Formula  Symmetry  System  Functional  Workfunction [eV]
BaCaAg2Zn2 (11-20)  P-3m1, #164  9.3 Å film  LDA  3.27